Calculated properties

Q: What does HSE06 give for the point defect I_Se (site 3 of 3) in Cs₂La₂SSe₃ [P3m1] (on 1 of 12 sublattice sites)?
A: The computed widest band gap in the vicinity of the Fermi level is 2.847 eV and the computed ε(lowest unoccupied) − ε(highest occupied) is 0.000 eV.